Q: What does RPBE ΔSCF on r2SCAN+rVV10 geometries give for a surface Ni atom (bonded to 6 Al and 4 Ni, and to Si of the adsorbate; 0.2 Å below the adsorbate-free surface's top heavy atom) beside reacted SiI4 (split into Si (on Al and Ni) and 4 × I (on Al and Ni)) on bare NiAl(110) surface (adsorbed at a surface density of 1.08 × 10¹⁴ per cm²) (remark: its lab check passed, but had no case like this; other products may be lower)?
A: The core-level Ni 2p3/2 binding energy (from the Fermi level, calibrated to one measured line) is 853.04 eV and the core-level Ni 2p3/2 binding-energy shift (relative to the substrate's own line) is 0.17 eV.

Q: What does PBEsol ΔSCF on r2SCAN+rVV10 geometries give for a surface Ni atom (bonded to 5 Si, and to Cr of the adsorbate; 0.1 Å above the adsorbate-free surface's top heavy atom) beside reacted Cr(CO)6 (split into C5CrO5 (on Ni and Si) and CO (on Ni)) on bare (010) surface of NiSi (space group Pnma, b < a and b < c) (adsorbed at a surface density of 0.89 × 10¹⁴ per cm²) (remark: its lab check passed, but had no case like this; the thin slab distorts; the surface is metastable, as it has a lower form; its calibration, in a metal, may not carry over; other products may be lower)?
A: The core-level Ni 2p3/2 binding energy (from the Fermi level, calibrated to one measured line) is 852.96 eV.